First-principles data

Formula; System; Method; Remark; Mo 3d binding-energy shift in the initial-state approximation with respect to the mean peak position in the electrode interior [eV]
Mo(110)/m-HfO2(010)/Mo(110) stack with 5.6 extra O atoms per nm²; model's only Mo atom bonded to ten Mo and one Hf in the electrode in a stack; PBEsol on r2SCAN geometries; "atoms' shifts narrowly missed their lab check; one small model of the interface"; -0.24